DFT results

α-thorium was studied in r²SCAN, where its bulk modulus equals 56 GPa. Experimentally, it has a bulk modulus of 54.3 GPa (298 K, isothermal). AgZnIn (P3m1, No. 156) was studied in r²SCAN, where its permittivity at 633 nm (ε1) equals -21 and its permittivity at 633 nm (ε2) equals 16. Within r2SCAN+rVV10, HgIn2Se3 (C2/m) is found to have a calculated least direct gap with spin-orbit coupling of 1.56 eV. Hf4ZnC3 (P63/mmc, No. 194) was studied in r²SCAN, where its nearest neighbours (Hf–C) equals 2.23 Å and its nearest neighbours (Hf–Zn) equals 2.96 Å. Within r2SCAN+rVV10 shifted to the HSE06 gap, C18H14ClNO4 (P-1, No. 2) is found to have a refractive index at long wavelengths of 1.76, an electronic permittivity of 3.10, a refractive index at 589 nm of 1.80, a birefringence at long wavelengths of 0.222, a birefringence at 589 nm of 0.247 and a Abbe number of 26. Within r²SCAN, Nb14RhPd (Cmmm) is found to have a permittivity at 633 nm (ε1) of -12 and a permittivity at 633 nm (ε2) of 27. Within r2SCAN+rVV10, CuPtSe4 (C2/m, No. 12) is found to have a unscreened plasma energy of free electrons of 4.37 eV, a least unscreened plasma energy over polarisations of 2.85 eV, a lowest plasmon of 21.27 eV, a plasmonic quality −ε1/ε2 at 633 nm of 0.38, a sunlight absorbed by an opaque piece of 35 % and a daylight through a 10 nm film of 22 %. Within r2SCAN + spin-orbit coupling, Cr2Pt6B (Fm-3m, No. 225) is found to have an orbital moments (spins along a, Cr) of 0.094 μB, an orbital moments (spins along a, Pt) of -0.048 μB and an orbital moments (spins along a, B) of 0.004 μB. Within r²SCAN, Y3Mg4Cu4 (Immm, No. 71) is found to have a volume of 20.7 Å³ per atom. Within r²SCAN, hafnium diphosphide (HfP2) (I4/mcm, No. 140) is found to have a permittivity at 633 nm (ε1) of 14 and a permittivity at 633 nm (ε2) of 9.0. CaCuP2O7 (P21/c, No. 14) was studied in r²SCAN, where its elastic constant (C44) equals 41.9 GPa, its elastic constant (C55) equals 44.8 GPa, its elastic constant (C66) equals 42.2 GPa, its elastic constant (C15) equals -13.6 GPa, its elastic constant (C25) equals -12.8 GPa and its elastic constant (C35) equals -13.7 GPa. Within r2SCAN+rVV10, BiZrCl2 (P-1) is found to have an electron mass (at 7° from a) of 0.27 m_e, an electron mass (at 17° from [1−10]) of 2.7 m_e and an electron mass (at 15° from the normal to the ab plane) of 5.7 m_e. Within HSE06, Cs2PdICl3 (Amm2, No. 38) is found to have a calculated band gap of 2.51 eV. Within r2SCAN+rVV10, Fr2AgCl7 (I4/mmm) is found to have a hole mass (in the ab plane) of 1.9 m_e and a hole mass (along c) of 3.2 m_e. Within r2SCAN+rVV10, fangite (Tl3AsS4) is found to have an electrons per atom (filled shells, Tl 6s) of 1.9, a band centre from the valence band top (filled shells, Tl 6s) of -4.07 eV, an electrons per atom (filled shells, Tl 6p) of 0.9, an electrons per atom (filled shells, As 4s) of 1.4, a band centre from the valence band top (filled shells, As 4s) of -13.00 eV and an electrons per atom (filled shells, As 4p) of 2.7. Within r²SCAN, KInF3 (C2/m) is found to have an electrons per atom (filled shells, K 3p) of 6.0, a band centre from the valence band top (filled shells, K 3p) of -12.12 eV, an electrons per atom (filled shells, In 5s) of 0.8, a band centre from the valence band top (filled shells, In 5s) of -3.95 eV, an electrons per atom (filled shells, In 5p) of 0.8 and a band centre from the valence band top (filled shells, In 5p) of -3.29 eV. Within r2SCAN+U, Li3Ca2MoO6 (C2/m, No. 12) is found to have a mean electron mass of 20.00 electron masses. nickel chromite (NiCr2O4) (I41/amd, No. 141) was studied in r2SCAN+U shifted to the HSE06 gap, where its refractive index at long wavelengths equals 2.14, its electronic permittivity equals 4.60, its refractive index at 589 nm equals 2.21, its birefringence at long wavelengths equals 0.040, its birefringence at 589 nm equals 0.054 and its Abbe number equals 22. Within r²SCAN, skutterudite rhodium triantimonide is found to have an interband ε2 (3 eV) of 25 and an interband ε2 (5 eV) of 8.3. Within r2SCAN+rVV10, K2AmCl8 (C2/m, No. 12) is found to have an effective density of valence states at 300 K of 4.1e+20 per cm³, a distance to the next valence band of its spin of 0.00 eV and a distance to the valence top of the other spin of 0.17 eV. Within r²SCAN, LiAc2PuS5 (Cmc21, No. 36) is found to have a net moment of 0.00 μB per atom. ScZr4Ru5 (P4/mmm, No. 123) was studied in r²SCAN, where its interband ε2 (0.5 eV) equals 29, its interband ε2 (0.75 eV) equals 23, its interband ε2 (1 eV) equals 20, its interband ε2 (1.25 eV) equals 24, its interband ε2 (1.5 eV) equals 28 and its interband ε2 (2 eV) equals 22. Ti4PTe5 (C2/m, No. 12) was studied in r²SCAN, where its energy of formation equals -0.90 eV per atom. Pb3Bi2S6 (C2/m, No. 12) was studied in r2SCAN+rVV10, where its electrons per atom (filled shells, S 3p) equals 4.7 and its band centre from the valence band top (filled shells, S 3p) equals -2.47 eV. Within r²SCAN, Mg2RhPd (P4/mmm) is found to have a field gradient Vzz (Pd) of -3.61 ×10²¹ V/m², a field gradient's asymmetry (Pd) of 0.00, a quadrupole coupling size (Pd) of 57.6 MHz and a highest NQR line (Pd) of 17.3 MHz. Within r²SCAN, LaScCo4B4 (P4/mmm, No. 123) is found to have a permittivity at 633 nm (ε1) of 0.32 and a permittivity at 633 nm (ε2) of 20. CaAl2Si6O16 (P1, No. 1) was studied in r²SCAN, where its elastic constant (C24) equals 1.4 GPa, its elastic constant (C25) equals -17.2 GPa, its elastic constant (C26) equals -15.0 GPa, its elastic constant (C34) equals -2.7 GPa, its elastic constant (C35) equals -11.9 GPa and its elastic constant (C36) equals -6.8 GPa. Within r2SCAN shifted to the HSE06 gap, Eu3CmV4O16 (C222) is found to have a refractive index at 589 nm (along a) of 2.16, a refractive index at 589 nm (along b) of 2.00 and a refractive index at 589 nm (along c) of 2.00. Within r2SCAN+U, Cs2CeCo2O6 (R-3m, No. 166) is found to have a distance to the next valence band of its spin of 0.02 eV. Within r²SCAN, Ru2TiGe (Fm-3m, No. 225) is found to have a bulk modulus of 250 GPa. Within r2SCAN+rVV10, Y4RuTe3 (Cmmm, No. 65) is found to have a wavelength (dip in reflectance) of 460 nm and a reflectance (dip in reflectance) of 31 %. Within r²SCAN, Ti8Zn (I4/mmm, No. 139) is found to have a field gradient Vzz (Zn) of -1.59 ×10²¹ V/m², a field gradient's asymmetry (Zn) of 0.05, a quadrupole coupling size (Zn) of 4.69 MHz and a highest NQR line (Zn) of 1.41 MHz.